First-principles data

At the HSE06 hybrid DFT level, cubic Sc$_2$Ir intermetallic (Fd$\bar{3}$m) shows a formation energy from the elements of -0.87 eV per atom.
According to HSE06 hybrid DFT, tetragonal RuCo$_2$Al$_3$ intermetallic (P4/mmm) (remark: doubtful: it includes the strain energy of another functional's geometry) has a formation energy from the elements of -0.58 eV per atom.
At the rSCAN level, orthorhombic barium lead oxide (Ba$_3$PbO$_4$) (Amm2) (remark: doubtful: it includes the strain energy of another functional's geometry) shows a formation energy from the elements of -2.36 eV per atom.
At the DFT (PBEsol) level, orthorhombic ScTiNi intermetallic (Pnma) shows a formation energy from the elements of -0.37 eV per atom.
According to DFT-LDA, tetragonal CaTi$_2$Ga$_4$ intermetallic (I4/mmm) (remark: doubtful: it includes the strain energy of another functional's geometry) has a formation energy from the elements of -0.50 eV per atom.
At the PET-MAD-S 1.6 (machine-learned potential) level, BaSrZnP2 (barium strontium zinc phosphide) (Cmc21) shows a formation energy from the elements of -1.14 eV per atom.
According to HSE06+D3(BJ), trigonal AsP$_2$S$_6$ (P$\bar{3}$1m) (remark: doubtful: it includes the strain energy of another functional's geometry) has a formation energy from the elements of -0.10 eV per atom.
According to r2SCAN meta-GGA, tetragonal tantalum tungsten silicide (Ta$_2$WSi$_2$) (P4/mbm) has a formation energy from the elements of -0.45 eV per atom.